Calculations on the magnesium platinum phosphide Mg$_{2}$PtP (space group P6$_{3}$/mmc, hexagonal) with DFT-PBEsol yield a ΔE$_{f}$ of -0.52 eV per atom.